Calculated properties

Within rev-vdW-DF2, Zn(C<sub>2</sub>H<sub>5</sub>)<sub>2</sub> adsorbed on the (111) surface of rhodium precovered with 1.3 hfac per nm² (1.57 nm² cell, hfac: hexafluoroacetylacetonate) (remark: this method missed its lab check on clean surfaces; an adsorbed state may be short-lived; it may split as it lands) is found to have an adsorption energy (negative if bound) of -1.14 eV.
Within rev-vdW-DF2, Ru(EtCp)2 adsorbed on Ru(10-15) precovered with 5.9 NH per nm² (cell cross-section 1.69 nm^2) (remark: this method missed its lab check on clean surfaces; the layer rearranges into a higher form than its reference, and a lower one may exist; an adsorbate's ring lies on the surface, and has nearly left its metal; an adsorbed state may be short-lived; the search may have missed a lower arrangement of the layer) is found to have an adsorption energy (negative if bound) of -1.26 eV and a change in adsorption energy from the clean surface (positive if weaker) of 1.82 eV.